Computed values

When the aqueous reaction H3PO4 + Al(OH)2(PH2)(H2O) → P(O)(OH)2(OAl(OH)2(H2O)) + PH3 (undissociated molecules at 1 mol/L in pure water, no explicit solvent) is calculated with LC-ωPBE-D3(BJ)/SMD//B3LYP-D4 (remark: checked against only a few measurements), the Gibbs energy of reaction at 25 °C is -126.5 kJ/mol. We ran r2SCAN ΔSCF on r2SCAN+rVV10 geometries on a C atom (in C4H12N, which has no bond to the surface; bonded to 3 H and C; one of 2 alike) of reacted HNEt2 (turned into C4H12N (with H from the slab, with no bond to the surface)) on (0001)-oriented crystalline SiO2 (α-quartz) with 9.7 geminal surface hydroxyls per nm² (at a coverage of 0.70/nm²) (remark: its lab check passed, but had no case like this; other products may be lower) and found that its core-level C 1s binding energy (from the vacuum level of the adsorbate-free surface, calibrated to one measured line) is 291.02 eV. We ran RPBE on rescaled PBEsol geometries on adsorbed N* on the (111) facet of aluminium [#225] (unreconstructed vicinal (332) surface, close-packed B-type steps (triangular microfacet), terrace width 13.1 Å, one N atom per 8.5 Å of step length) (remark: the same calculation in r2SCAN+rVV10 missed its lab check) and found that its binding energy to the step (from its best terrace site to its best step site, positive if it gathers at steps) is 0.09 eV, its change in the step energy per length (on moving the N from the terrace to the step) is -10 meV/Å, its log10 of the ratio of its best step site's occupancy to its best terrace site's (dilute Boltzmann estimate at 25 °C) is 1.5, its log10 of the ratio of its best step site's occupancy to its best terrace site's (dilute Boltzmann estimate at 200 °C) is 0.9 and its log10 of the ratio of its best step site's occupancy to its best terrace site's (dilute Boltzmann estimate at 400 °C) is 0.7. When the V_O–Si_Hf center in ferroelectric orthorhombic hafnium(IV) oxide (charge +1, spin 1/2, on the O site with 4 Hf at a mean 2.18 Å, about C1 symmetry, nucleus: Hf with 7 O at 2.06 to 2.24 Å, 3.77 Å from the atom with the most spin) is calculated with HSE06 (remark: hardly checked against measurements for such a metal; the electron may be partly the host's own; the orbital term is left out, and may be large; the isotropic part lacks core polarization), the isotropic ¹⁷⁷Hf hyperfine coupling a is 12.8 MHz and the axial ¹⁷⁷Hf hyperfine coupling b (A∥ = a + 2b) is 0.52 MHz.